C10H8Cl2N2OPb (C2, no. 5) by r2SCAN+rVV10 => 6p orbital population per Pb atom (occupied states) 1.0, occupied Pb 6p band centre relative to the VBM -2.67 eV, 2p orbital population per C atom (occupied states) 2.8, occupied C 2p band centre relative to the VBM -5.18 eV, 2p orbital population per O atom (occupied states) 4.5, occupied O 2p band centre relative to the VBM -2.94 eV
Li2MnS3 (C2/m, no. 12) by r2SCAN meta-GGA => formation energy from the elements -1.15 eV atom⁻¹